Computed values

According to rev-vdW-DF2, C2H2* on Si-terminated NiSi2(111) has a zero-point energy change on adsorption of 0.11 eV, a net Bader charge on the adsorbate of -1.45 e, a work function change on adsorption (one adsorbate per 1.15 nm²) of -0.23 eV and a highest harmonic wavenumber of the adsorbate of 2966 cm-1.
According to rev-vdW-DF2, cyclo-CH2CH2CH2CH2CHCH adsorbed on Ru(10-11) has a zero-point energy change on adsorption of -0.08 eV, a net Bader charge on the adsorbate of -0.29 e, a work function change on adsorption (one adsorbate per 0.93 nm²) of -0.90 eV and a highest harmonic wavenumber of the adsorbate of 2975 cm-1.
At the rev-vdW-DF2 level, F atom adsorbed on the Co(0001) surface shows a zero-point energy change on adsorption of 0.04 eV, a net Bader charge on the adsorbate of -0.68 e, a work function change on adsorption (one adsorbate per 0.85 nm²) of 0.11 eV and a highest harmonic wavenumber of the adsorbate of 344 cm-1.
At the rev-vdW-DF2 level, MoI3 adsorbed on Mo(110) (remark: a bond is so stretched that an adsorbate may be little more than its pieces; some starts fell apart, so it may be short-lived) shows a zero-point energy change on adsorption of 0.02 eV, a net Bader charge on the adsorbate of -1.03 e, a work function change on adsorption (one adsorbate per 1.12 nm²) of -0.76 eV and a highest harmonic wavenumber of the adsorbate of 201 cm-1.
At the rev-vdW-DF2 level, HF_ads on copper (111) shows a zero-point energy change on adsorption of 0.01 eV, a net Bader charge on the adsorbate of -0.08 e, a work function change on adsorption (one adsorbate per 0.9 nm²) of 0.70 eV and a highest harmonic wavenumber of the adsorbate of 3587 cm-1.
According to rev-vdW-DF2, CH2NH adsorbed on Si-terminated tetragonal MoSi2(112) has a zero-point energy change on adsorption of 0.07 eV, a net Bader charge on the adsorbate of -1.31 e, a work function change on adsorption (one adsorbate per 1.24 nm²) of -0.28 eV and a highest harmonic wavenumber of the adsorbate of 3380 cm-1.
At the rev-vdW-DF2 level, CH3 surface species on an WSi2(112) slab (tetragonal, Si-terminated) shows a zero-point energy change on adsorption of 0.16 eV, a net Bader charge on the adsorbate of -0.63 e, a work function change on adsorption (one adsorbate per 1.24 nm²) of -0.17 eV and a highest harmonic wavenumber of the adsorbate of 3027 cm-1.
According to rev-vdW-DF2, Al(acac)Cl2 adsorbed on Al/Ir-terminated IrAl(110) (acac: acetylacetonate) (remark: some starts fell apart, so it may be short-lived) has a zero-point energy change on adsorption of 0 eV, a net Bader charge on the adsorbate of -1.18 e, a work function change on adsorption (one adsorbate per 1.79 nm²) of -0.19 eV and a highest harmonic wavenumber of the adsorbate of 3031 cm-1.
According to rev-vdW-DF2, CH2NH_ads on tungsten (110) has a zero-point energy change on adsorption of 0.02 eV, a net Bader charge on the adsorbate of -0.91 e, a work function change on adsorption (one adsorbate per 1.14 nm²) of -0.53 eV and a highest harmonic wavenumber of the adsorbate of 3355 cm-1.
According to rev-vdW-DF2, CH3CH2CH2CH3 adsorbed on Al/Rh-terminated RhAl(110) has a zero-point energy change on adsorption of -0.04 eV, a net Bader charge on the adsorbate of 0.00 e, a work function change on adsorption (one adsorbate per 1.01 nm²) of -0.58 eV and a highest harmonic wavenumber of the adsorbate of 3013 cm-1.
At the rev-vdW-DF2 level, Mo((CH3)3CN)2(N(CH3)2)2 adsorbed on Si-terminated Mo5Si3(110) (remark: some starts fell apart, so it may be short-lived) shows a zero-point energy change on adsorption of 0.12 eV, a net Bader charge on the adsorbate of -0.51 e, a work function change on adsorption (one adsorbate per 1.68 nm²) of -1.55 eV and a highest harmonic wavenumber of the adsorbate of 3035 cm-1.
According to rev-vdW-DF2, NO on (010)-oriented NiSi with a mixed Ni/Si terminating layer (crystal axes chosen so that b < a < c) has a zero-point energy change on adsorption of 0.06 eV, a net Bader charge on the adsorbate of -1.91 e, a work function change on adsorption (one adsorbate per 1.16 nm²) of 0.10 eV and a highest harmonic wavenumber of the adsorbate of 798 cm-1.